DFT results

formula & space group & theory & remark & formation enthalpy [eV atom⁻¹] \\
\hline
tetragonal Mg$_{2}$Ba$_{2}$P$_{2}$O & I4/mmm & GAM & - & -0.93 \\
hexagonal sodium silver sulfide (NaAgS) & P6$_{3}$/mmc & PBEsol+D3(BJ) & doubtful: it relaxed to a cell whose proportions differ from the given one's by over 8% & -0.68 \\
orthorhombic Mo$_{3}$W$_{5}$ intermetallic & Pmm2 & r²SCAN & - & 0.10 \\
rhombohedral In$_{3}$Ga$_{2}$Bi$_{5}$ intermetallic & R3m & GGA-PBEsol & - & 0.07 \\
rhombohedral Sr$_{2}$AuAl intermetallic & R3m & PET-OMat-S (machine-learned potential) & - & -0.48 \\
AgCuZnSiTe4 & I-4 & HSE & doubtful: it includes the strain energy of another functional's geometry & -0.28 \\
rhombohedral TlCaSeI & R3m & r²SCAN & doubtful: it includes the strain energy of another functional's geometry & -1.53 \\
monoclinic Ga4AlInN4SbP & #8 & HSE & - & -0.15 \\
rhombohedral CdZnRbBO$_{3}$Cl$_{2}$ & R3 & GGA-PBEsol & - & -1.78 \\
tetragonal WMo$_{2}$Pt intermetallic & P4$_{2}$/mmc & r²SCAN & - & -0.07 \\
orthorhombic ZnCu$_{2}$SiSe$_{2}$Te$_{2}$ & Fmm2 & r²SCAN & - & -0.33 \\
tetragonal magnesium zinc oxide (Mg$_{3}$ZnO$_{4}$) & I-42m & GGA-PBEsol & - & -2.35 \\